Formula  Space group  System  Theory  Result  experimental value
Au₃NiIn₂  P3m1, #156  -  DFT-PBEsol  E_f 0.0 eV atom⁻¹  -
AgGaSnSe₄  Imma, #74  -  DFT-PBEsol  GH 17.65 GPa; VRH-averaged elastic modulus E 48.52 GPa; polycrystalline Poisson's ratio ν (Hill average) 0.374; aggregate compressional wave velocity VP 3.807 km/s; vt (polycrystal) 1.706 km/s; Debye temperature from elastic wave velocities 198.8 K  -
mercury telluride  F4̄3m, #216  -  DFT (LDA)  GH 15.14 GPa; VRH-averaged elastic modulus E 41.01 GPa; elastic stiffness coefficient c11 58.40 GPa; elastic stiffness coefficient c12 41.43 GPa; elastic stiffness coefficient c44 22.30 GPa; polycrystalline Poisson's ratio ν (Hill average) 0.355  shear modulus 14.6 GPa (290 K, Hill average from single-crystal stiffnesses), Young's modulus 39.4 GPa (290 K, Hill average from single-crystal stiffnesses), C11 53.6 GPa (cubic), C12 38.1 GPa (zincblende, 290 K), C44 21.1 GPa (single crystal), Poisson's ratio 0.35 (290 K, Hill average from single-crystal stiffnesses)
Fe2PbSi  P4/mmm  -  DFT-PBEsol  DOS within ~0.2 eV of EF 0.786 states/eV per atom; ⟨vF⟩ 3.133 10⁵ m/s; degree of spin polarisation around EF -43.72 %; maximum atom-resolved spin moment 1.740 μ_B  -
MgZn₂Se₃  I4̄m2, #119  -  DFT-PBEsol  directionally averaged hole effective mass (harmonic mean) 0.301 m_e; GH 22.67 GPa; VRH-averaged elastic modulus E 60.23 GPa; elastic stiffness coefficient c11 96.81 GPa; elastic stiffness coefficient c12 29.07 GPa  -
C₁₄H₂₄Si₂  C2/m, #12  at 0.5 GPa  HISS  computed Eg 6.0 eV  -
Nb₁₀PdPt  C2/m, #12  -  r2SCAN+SOC  E_f -0.2 eV atom⁻¹  -
Cs₂NaLi₂Br₅  P1, #1  +3% uniaxial strain along [100]  HSE12  computed Eg 5.8 eV  -
Li₂SnGeS₄  Cm, #8  -0.5% biaxial strain in the (100) plane  Hartree-Fock  computed direct band gap 8.432 eV  -
MoCu₂B₄  Immm, #71  +2.25% uniaxial strain along [010]  DFT-r2SCAN  lattice parameter a 3.038 Å; cell parameter along the b axis 3.273 Å; lattice parameter c 12.66 Å; density 7.028 g/cc; average nearest-neighbour interatomic distance 1.947 Å; shortest bond length from Cu to its first coordination sphere 2.145 Å  -
Zr₂I₄BrCl  Pm, #6  at 1.5 GPa  rev-vdW-DF2  DOS within ~0.2 eV of EF 0.455 states/eV per atom  -
Sr2CdAl7  P-4m2  -  DFT-PBEsol  DOS within ~0.2 eV of EF 0.224 states/eV per atom  -